| crystal | symmetry | system | functional | result |
|---|---|---|---|---|
| TiCo₂NiSi₅ | P3m1, trigonal | ε_[11-20] = +1.6%, uniaxial | MACE-MPA-0 (machine-learned potential) | energy relative to the unstrained structure 1.761 meV/atom; σ_uniaxial (tensile > 0) 2.595 GPa |
| BaCuPS₄ | I-4, tetragonal | (001) plane strained biaxially by +3% | PET-OMAD-S (machine-learned potential) | energy relative to the unstrained structure 7.111 meV/atom; avg. in-plane stress (+ = tension) 1.618 GPa |
| Cs₂Hg₂Te₃ | C2/m, monoclinic | under +4.5% shear between [100] and [010] | PET-OMat-S (machine-learned potential) | energy relative to the unstrained structure 1.709 meV/atom; shear stress τ 0.268 GPa |
| Fe₁₃Ge₃ | Pm-3m, cubic | [111] axis strained by +3%, remaining dimensions unchanged | PET-OMat-S (machine-learned potential) | energy relative to the unstrained structure 8.342 meV/atom; σ_uniaxial (tensile > 0) 7.161 GPa |
| Ir3Cd7 | Im-3m | -1.5% biaxial strain in the (111) plane, other dimensions held | CHGNet 0.3.0 (machine-learned potential) | energy relative to the unstrained structure 4.886 meV/atom; avg. in-plane stress (+ = tension) -2.759 GPa |
| HfTiGe2O8 | Imm2 | +1.5% biaxial strain in the (001) plane | r2SCAN | energy relative to the unstrained structure 5.120 meV/atom; avg. in-plane stress (+ = tension) 5.337 GPa |
| Zr₂InN | P6₃/mmc, hexagonal | under +4.5% shear between [0001] and [1-100] | PET-OMat-S (machine-learned potential) | energy relative to the unstrained structure 7.905 meV/atom; shear stress τ 3.188 GPa |
| Sc6AsN5 | P31m | -0.5% biaxial strain in the (0001) plane | PBEsol | energy relative to the unstrained structure 0.239 meV/atom; avg. in-plane stress (+ = tension) -0.493 GPa |